Calculated properties

Crystal & Symmetry & Case & Functional & Remark & Result \\
\hline
SrAl2 & Fd-3m & on the lattice of BaAl2 & r²SCAN & - & near-Fermi-level density of states (DOS, window half-width ≈ 0.2 eV) 0.483 states/eV per atom; G_VRH 32.48 GPa; Hill Young's modulus E_H 74.30 GPa; stiffness matrix element C11 76.52 GPa; stiffness matrix element C12 13.90 GPa; stiffness matrix element C44 33.28 GPa \\
cubic Cd₃Sb₂ & Pn3̄m, cubic & - & PET-OMat-S (machine-learned potential) & - & G_VRH 2.45 GPa; Hill Young's modulus E_H 7.19 GPa; stiffness matrix element C11 41.96 GPa; stiffness matrix element C12 38.67 GPa; stiffness matrix element C44 3.19 GPa; VRH Poisson's ratio 0.470 \\
GaAl2As2Sb & Imm2 & - & PBEsol & without LO-TO splitting & highest Γ-point phonon frequency 347 1/cm \\
orthorhombic ZnIn₂O₄ & Pnma, orthorhombic & P = 4.5 GPa & HSE06@PBE & - & calculated lowest direct bandgap 2.224 eV \\
monoclinic La₂LuAlO₆ & C2/m, monoclinic & under uniaxial strain of -3.6% in the [010] direction, other dimensions fixed & r²SCAN & - & average nearest-neighbor distance 2.016 Å; shortest O–neighbor distance in the first coordination shell 1.870 Å; longest O–X distance (X = first-shell neighbor) 2.374 Å \\
Janus SnSSe & P3m1, trigonal & - & PBE+D3(BJ) & - & mean atomic volume 24 Å3/atom \\
tetragonal Sr₂H₂ClBr & P4mm, tetragonal & sheared by +2.25% between the [110] and [001] axes & PBEsol & - & calculated E_gap 3.7 eV \\
trigonal CsAu₃Se₂ & P3̄m1, trigonal & lattice parameters set to RbAu₃Se₂ values & PBE & - & stiffness matrix element C33 10.92 GPa; stiffness matrix element C44 8.41 GPa; VRH Poisson's ratio 0.321; aggregate compressional wave velocity V_P 1.539 km/s; polycrystalline transverse sound velocity 0.790 km/s; θ_D from the mean sound velocity 82.84 K \\
trigonal MgZn₂S₂Se & P3m1, trigonal & - & revTPSS & - & conduction-band effective mass 0.18 m_e \\
Au5Sn & R32 & -0.75% biaxial strain in the (0001) plane & PBEsol & - & near-Fermi-level density of states (DOS, window half-width ≈ 0.2 eV) 0.244 states/eV per atom \\
cubic KMnH₃ & Pm3̄m, cubic & - & LDA & - & mean atomic volume 10 Å3/atom \\
hexagonal ordered Ge₀.₇₅Si₀.₂₅ & P6̄m2, hexagonal & +1% uniaxial deformation along [0001] & r²SCAN & - & strain averaged over the two transverse directions -0.107 % \\
orthorhombic Sn₃Pb₃Si₂ & Pmm2, orthorhombic & P = 1 GPa & PBEsol & - & a-axis lattice constant 4.376 Å; b lattice parameter 4.473 Å; cell length c 13.11 Å; ρ_calc 6.690 g/cm3; average nearest-neighbor distance 2.716 Å; shortest Pb–neighbor distance in the first coordination shell 2.687 Å \\
trigonal EuGeSb₂ & P3m1, trigonal & - & SevenNet-l3i5 (machine-learned potential) & doubtful: it relaxed to a cell whose proportions differ from the given one's by over 8% & mean atomic volume 37 Å3/atom \\
cubic CsTlF₃ & Fm3̄m, cubic & (001) biaxial strain, ε = +2% & LDA & - & mean atomic volume 21 Å3/atom \\
SnCd4SeTe4 & R3m & - & PBEsol & - & E_form -0.3 eV per atom \\